Calculated properties

Task: estimate the DFT (r2SCAN) result for Pt4Ni in C2/m, No. 12.
Answer: maximum local magnetic moment 1.24 Bohr magnetons, saturation magnetic polarisation Js 0.00 T, absolute value of the spin polarization at EF 0.00 % and energy of the lowest non-ferromagnetic order relative to the ferromagnetic state -19 meV per magnetic atom

Task: estimate the DFT (r2SCAN) result for Ti6Sc2Co2Sr15O35 in P-1, No. 2 (remark: the magnetic order is undecided).
Answer: maximum local magnetic moment 1.41 Bohr magnetons, saturation magnetic polarisation Js 0.06 T and energy of the lowest non-ferromagnetic order relative to the ferromagnetic state 0.0 meV per magnetic atom

Task: estimate the r2SCAN+U result for NiBaO2 in P3_121, No. 152.
Answer: maximum local magnetic moment 1.59 Bohr magnetons, saturation magnetic polarisation Js 0.35 T and energy of the lowest non-ferromagnetic order relative to the ferromagnetic state 3 meV per magnetic atom

Q: What does DFT (r2SCAN) give for OsGaO4 in C2/m, No. 12?
A: The maximum local magnetic moment is 0.84 Bohr magnetons, the saturation magnetic polarisation Js is 0.00 T and the energy of the lowest non-ferromagnetic order relative to the ferromagnetic state is -112 meV per magnetic atom.

Q: What does DFT (r2SCAN) give for Sn2Ti6N in Fm-3m, No. 225?
A: The maximum local magnetic moment is 0.41 Bohr magnetons, the saturation magnetic polarisation Js is 0.00 T, the absolute value of the spin polarization at EF is 0.00 % and the energy of the lowest non-ferromagnetic order relative to the ferromagnetic state is -11 meV per magnetic atom.

Task: estimate the DFT (r2SCAN) result for HfVO3 in R-3.
Answer: maximum local magnetic moment 2.15 Bohr magnetons, saturation magnetic polarisation Js 0.00 T and energy of the lowest non-ferromagnetic order relative to the ferromagnetic state -154 meV per magnetic atom

Q: What does DFT (r2SCAN) give for antiperovskite Co3MgC in Pm-3m, No. 221?
A: The maximum local magnetic moment is 1.23 Bohr magnetons, the saturation magnetic polarisation Js is 0.00 T, the absolute value of the spin polarization at EF is 0.00 % and the energy of the lowest non-ferromagnetic order relative to the ferromagnetic state is -34 meV per magnetic atom.

Q: What does r2SCAN+rVV10 give for Nb20Cs4S41 in R3m, No. 160?
A: The maximum local magnetic moment is 0.35 Bohr magnetons, the saturation magnetic polarisation Js is 0.01 T, the absolute value of the spin polarization at EF is 6 % and the energy of the lowest non-ferromagnetic order relative to the ferromagnetic state is -14 meV per magnetic atom.

Task: estimate the DFT (r2SCAN) result for Tc28Ti30Ba in P4/mmm, No. 123.
Answer: maximum local magnetic moment 0.11 Bohr magnetons, saturation magnetic polarisation Js 0.01 T, absolute value of the spin polarization at EF 2 % and energy of the lowest non-ferromagnetic order relative to the ferromagnetic state 7 meV per magnetic atom

Task: estimate the DFT (r2SCAN) result for FeAl3Sb4 in P-4m2.
Answer: maximum local magnetic moment 3.38 Bohr magnetons, saturation magnetic polarisation Js 0.00 T and energy of the lowest non-ferromagnetic order relative to the ferromagnetic state -314 meV per magnetic atom

Task: estimate the r2SCAN+U result for ReCu3Ba4O12 in I4/mmm, No. 139 (remark: the magnetic order is undecided).
Answer: maximum local magnetic moment 0.72 Bohr magnetons, saturation magnetic polarisation Js 0.09 T and absolute value of the spin polarization at EF 100 %

Q: What does DFT (r2SCAN) give for ZrMnN in P4/nmm, No. 129?
A: The maximum local magnetic moment is 3.07 Bohr magnetons, the saturation magnetic polarisation Js is 0.00 T, the absolute value of the spin polarization at EF is 0.00 % and the energy of the lowest non-ferromagnetic order relative to the ferromagnetic state is -23 meV per magnetic atom.

Task: estimate the hybrid DFT (HSE06) result for DyCu31O48 in R3 (remark: 4f moments left out; the magnetic order is undecided).
Answer: maximum local magnetic moment 1.05 Bohr magnetons and saturation magnetic polarisation Js 0.03 T

Q: What does r2SCAN+rVV10 give for KSr3N8 in P4/nmm?
A: The maximum local magnetic moment is 0.26 Bohr magnetons, the saturation magnetic polarisation Js is 0.00 T and the absolute value of the spin polarization at EF is 0.00 %.

Task: estimate the r2SCAN+rVV10 result for ScRbI3 in P6_3/mmc, No. 194.
Answer: maximum local magnetic moment 0.41 Bohr magnetons, saturation magnetic polarisation Js 0.00 T and energy of the lowest non-ferromagnetic order relative to the ferromagnetic state -17 meV per magnetic atom

Q: What does DFT (r2SCAN) give for Ga3Ir3Ni2 in R-3m, No. 166 (remark: the magnetic order is undecided)?
A: The maximum local magnetic moment is 0.25 Bohr magnetons, the saturation magnetic polarisation Js is 0.00 T, the absolute value of the spin polarization at EF is 0.00 % and the energy of the lowest non-ferromagnetic order relative to the ferromagnetic state is 0.0 meV per magnetic atom.